hybrid DFT (HSE06) run on rubidium thallium gold iodide (RbTlAu2I4) (I222, #23), (001) face, 4.3 Å thick film finished: calculated VBM–CBM gap = 4.0 eV
PBEsol+D3(BJ) run on potassium zinc phosphide (KZnP) (P63/mmc, #194), (11-20) face, 4.0 Å thick film finished: surface energy σ = 0.9 J/m²
hybrid DFT (HSE06) run on scandium lead zirconium oxide (Sc2PbZrO6) (Pmn21, #31), neutral Pb vacancy, periodic cell with 40 atoms finished: average outward breathing displacement of the defect's nearest neighbours = 0.098 Å, maximum atomic displacement in the host lattice = 0.321 Å
WC run on Pt-Au compound Pt2Au (P-3m1, #164), (0001) face, 13.9 Å thick film finished: D(E) averaged from about 0.2 eV below to about 0.2 eV above EF = 1.152 states/eV per atom
PBEsol+DMFT run on ordered Ag3Ta0.5Nb0.5Te4 (P-4m2, #115), Mn on the Ag site (site 1 of 3), 1-in-12 replacement finished: maximum long-time d-shell magnetic moment in the paramagnetic phase = 4.520 μB, highest instantaneous on-site magnetic moment of the d electrons = 4.581 μB
HSEsol run on Ni6TiSiGe3 (P-6m2) finished: mean atomic volume = 12 Å³/atom
DFT-PBEsol run on PtZn7Ag (Fmm2) finished: D(E) averaged from about 0.4 eV below to about 0.4 eV above EF = 0.245 states/eV per atom, PtZn8–PtAg8 mixing energy (I4/mmm endmembers as reference) = -26.18 meV/atom
r2SCAN+SOC run on yttrium sulfide (YS2) (C2/m, #12), (010) face, 4.3 Å thick film (remark: doubtful: it includes the strain energy of another functional's geometry) finished: surface energy σ = 0.7 J/m²
DFT-PBEsol run on rubidium hafnium fluoride (Rb2HfF6) (P-3m1, #164), (11-20) face, 9.1 Å thick film finished: surface energy σ = 0.3 J/m²
optB88-vdW run on Mg2Zn4S3Se3 (Pm), Br substituting for Se (site 3 of 3), 1 in 6 finished: substitution energy = 1.1 eV
HISS run on Ba3ZnN2O (P4/mmm), (110) surface, 14.4 Å film finished: ionization potential = 3.0 eV
DFT-PBEsol run on palladium telluride (Pd2Te3) (R-3m, #166), neutral antisite Pd on the Te sublattice (3-fold site), periodic cell with 35 atoms finished: D(E) averaged from about 0.4 eV below to about 0.4 eV above EF = 0.530 states/eV per atom
BEEF-vdW run on KNCO (R3m, #160) finished: calculated largest gap near EF = 4.214 eV, calculated highest occupied to lowest unoccupied eigenvalue gap = 4.214 eV
HSE12s run on La-Pt-Pd-Al compound LaPtPdAl2 (P4/nmm, #129), (100) face, 4.4 Å thick film (remark: doubtful) finished: D(E) averaged from about 0.2 eV below to about 0.2 eV above EF = 0.428 states/eV per atom
DFT-PBEsol run on ordered Cd0.6Zn0.4Te0.6Se0.4 (Cm, #8) finished: polycrystalline transverse sound velocity = 1.760 km/s, Debye temperature derived from elastic moduli = 191.4 K, hole effective mass mh* harmonically averaged over directions = 0.148 mₑ
MEAM (force field) run on Mn-Fe-Co-Ni compound MnFe3CoNi (P4mm, #99), (110) face, 3.5 Å thick film finished: surface energy σ = 2.0 J/m²
DFT (r2SCAN) run on Sr-Ca-Ag-Bi compound SrCaAgBi (F-43m, #216), neutral antisite Bi on the Ca sublattice, periodic cell with 32 atoms (remark: doubtful) finished: total spin moment per cell = 1.086 μB
DFT (r2SCAN) run on niobium palladium silicide (NbPdSi) (Pnma, #62) finished: mean atomic volume = 15 Å³/atom
r2SCAN+SOC run on La-Al-Sn compound La12AlSn3 (P4/mmm, #123), neutral Ne interstitial, 32 atoms per supercell, pure elements as reference (remark: doubtful: it includes the strain energy of another functional's geometry) finished: defect formation enthalpy ΔHf = 2.8 eV
optB86b-vdW run on ordered In0.8Al0.2As0.6Sb0.4 (R3m, #160) finished: D(E) averaged from about 0.4 eV below to about 0.4 eV above EF = 0.064 states/eV per atom
DFT-PBEsol run on SrNbNO2 (I4cm) finished: polycrystalline shear modulus in the Voigt-Reuss-Hill approximation = 89.38 GPa, Hill-averaged Young's modulus = 219.0 GPa, elastic stiffness constant C11 = 280.2 GPa, elastic stiffness constant C12 = 82.93 GPa, elastic stiffness constant C13 = 85.14 GPa, elastic stiffness constant C33 = 164.5 GPa
DFT (LDA) run on Hf-Mo-Pd compound Hf3Mo2Pd (Cmmm, #65) finished: D(E) averaged from about 0.2 eV below to about 0.2 eV above EF = 1.002 states/eV per atom
vdW-DF2 run on Cr-Mn-Al compound CrMnAl2 (P4mm, #99), (110) face, 6.1 Å thick film (remark: doubtful: it includes the strain energy of another functional's geometry) finished: surface energy σ = 1.3 J/m²
DFT (r2SCAN) run on Ta-Nb compound TaNb2 (Cmmm, #65), neutral antisite Ta on the Nb sublattice (next to 4 Nb and 4 Ta), 24-atom host supercell, Ta-rich regime finished: defect formation enthalpy ΔHf = 0.0 eV